DFT results

NaClF (space group No. 139) by HSEsol -> calculated band gap 3.5 eV
In4Te2SeS (space group No. 160), +2.25% biaxial strain in the (0001) plane by HSE06+D3 -> lattice parameter a 4.236 Å, c lattice constant 50.83 Å, crystal density 5.207 g cm⁻³, ⟨dNN⟩ 2.729 Å, shortest In nearest-neighbour distance 2.611 Å, distance from In to its farthest first-shell neighbor 2.821 Å